{"formula": "AsCo₄S₄Sb₃", "sg": "#1", "xc": "MS1", "heat of formation [eV per atom]": -0.4}
{"formula": "Sr3Lu4O9", "sg": "R3", "xc": "DFT-PBEsol", "bulk modulus B [GPa]": 126}
{"formula": "BeSeTeZn", "sg": "#160", "case": "+3% [11̄00] uniaxial strain", "xc": "DFT-PBEsol", "computed minimum direct band gap [eV]": 1.228}
{"formula": "Sr2BiTaO6", "sg": "R-3", "xc": "DFT-PBEsol", "elastic-constant Debye temperature T_D [K]": 313.8}
{"formula": "ordered Si₀.₂₅Ge₀.₇₅C", "sg": "#6", "xc": "DFT-HSE06", "remark": "doubtful: the cell and its end members may not have kept one structure", "E_mix (ref. SiC and GeC, both Ama2) [meV per atom]": 36.09}
{"formula": "AlInO₃", "sg": "#160", "case": "+1.5% [112̄0] uniaxial strain", "xc": "DD-PBE0", "computed VBM–CBM gap [eV]": 4.5}
{"formula": "NiZn8", "sg": "I4/mmm", "case": "on the lattice of NiAg8", "xc": "DFT-PBEsol", "N(E) within ~0.2 eV of E_F [states/eV per atom]": 0.424}
{"formula": "rock salt sodium chloride", "sg": "#225", "xc": "DFT-r2SCAN", "ρ [g/cm3]": 2.227, "mean distance to the closest neighbouring atom [Å]": 2.793, "unit-cell edge length a [Å]": 5.586, "average distance from Cl to its 6 nearest neighbors [Å]": 2.793, "observed": "density 2.2 g/cm³ (halite), a = 5.64 Å (cubic)"}
{"formula": "Cu₅Pt₃", "sg": "#166", "xc": "DFT-r2SCAN", "cell volume per atom [Å³/atom]": 13}
{"formula": "dihafnium nitride", "sg": "#136", "xc": "DFT-PBEsol", "cell volume per atom [Å³/atom]": 15}
{"formula": "BaO₃Sr₃", "sg": "#160", "xc": "WC", "remark": "doubtful: it includes the strain energy of another functional's geometry", "E_mix (ref. Ba₄O₃ and Sr₄O₃, both P4̄3m) [meV per atom]": 6.516}
{"formula": "Pb₄S₃Se₂Zn", "sg": "#107", "xc": "DFT-r2SCAN", "reciprocal of the direction-averaged inverse hole effective mass [m_0]": 0.670}